Computed values

According to r²SCAN+rVV10, As1 Cr1 S3 in Pnma (absolute temperature 300 K) has a median speed (heat carriers along the worst direction) of 1.6 km/s and a median lifetime (heat carriers along the worst direction) of 30 ps.